DFT results

Task: estimate the LAK on r2SCAN geometries result for an O atom (bonded to 1 In and 2 Ga; 2.60 Å from the defect) at interstitial H (charge -1; as a hydroxyl; nearest metals Ga at 2.6 Å, Ga at 2.7 Å, In at 2.7 Å, In at 2.8 Å and In at 3.2 Å) in amorphous InGaZnO_x (In/Ga/Zn molar ratio 3/1/1) (remark: such values missed their lab check; a learned potential made the glass; metals trap two of the electrons, and in HSE06 such forms are almost never as stable as charge +1).
Answer: ¹⁷O quadrupolar coupling constant C_Q 3.45 MHz